Computed values

[HSE06+D3] trigonal Bi₂ZnS₄ (P-3m1, No. 164): D_calc = 5.447 g/cm3, average nearest-neighbor distance = 2.582 Å, a = 4.080 Å, length of lattice vector c = 25.87 Å, d_avg (Bi site to first-shell neighbours) = 2.762 Å
[DFT (r2SCAN)] tetragonal Al₂CuNiRu₂ (P4mm, No. 99), under 5 GPa pressure: volume = 12 Å³/atom
[RPA@r2SCAN] rhombohedral SnLa₂I₂ (R-3m, No. 166): formation energy from the elements = -1.4 eV atom⁻¹
[DFT (PBEsol)] rhombohedral AlGa₂B₂P₅ (R3m, No. 160), R3m configuration, 36% heteroatomic pairs: calculated Eg = 0.5 eV
[DFT (r2SCAN)] Sc3CdIr4Rh4Al4 (P-43m): calculated Eg = 0.0 eV
[DFT (PBEsol)] SrNiSn2Ge (I4mm): elastic stiffness constant C33 = 118.5 GPa, elastic stiffness constant C44 = 36.92 GPa, Poisson's ratio (Hill) = 0.286, aggregate compressional wave velocity VP = 4.159 km/s, transverse elastic wave velocity in the polycrystal = 2.277 km/s, Debye temperature from elastic wave velocities = 269.4 K
[DFT (r2SCAN)] ZrSnSe2S2 (P-4): hole eff. mass (directional harmonic avg.) = 1.500 m_0
[hybrid DFT (HSE06)] triclinic Sn₄Ge₁₀SiC (P1, No. 1), (001) biaxial strain, ε = -2.25%: calculated Eg = 0.2 eV
[AM05] rhombohedral Fe₃Pt₂Co₃ (R-3m, No. 166): density of states within about 0.2 eV of the Fermi energy = 1.244 states/eV per atom, spin polarisation near the Fermi level = -76.05 %, largest local magnetic moment (spin contribution) = 2.862 μB
[DFT (r2SCAN)] monoclinic Co₂Ta₂SiGe (Pm, No. 6), in the unit cell of Ta₂Pt₂SiGe: average nearest-neighbor distance = 2.500 Å
[DFT (PBEsol)] TbFe4Au (F-43m): volume = 14 Å³/atom
[hybrid DFT (HSE06)] orthorhombic Pt₃Mo (Pmmm, No. 47): calculated Eg = 0.0 eV
[HSE06+D3(BJ)] triclinic bismuth diselenide (P-1, No. 2), under 1 GPa pressure: calculated Eg = 0.8 eV
[optB88-vdW+U] trigonal ZnLiNaTe₂ (P3m1, No. 156), (0001) biaxial strain, ε = +3%: calculated Eg = 0.8 eV
[PET-OMat-S (machine-learned potential)] monoclinic Ti₂SiGe (C2/m, No. 12), (100) biaxial strain, ε = +1%: total energy per atom referenced to zero strain = 1.241 meV per atom, mean in-plane stress σ∥ (positive = tensile) = 1.203 GPa
[DFT (PBEsol)] monoclinic RhRu₅ (C2/m, No. 12), +2.4% biaxial (001) strain at constant perpendicular cell length: density of states within about 0.4 eV of the Fermi energy = 0.951 states/eV per atom, total energy per atom referenced to zero strain = 35.96 meV per atom, mean in-plane stress σ∥ (positive = tensile) = 16.76 GPa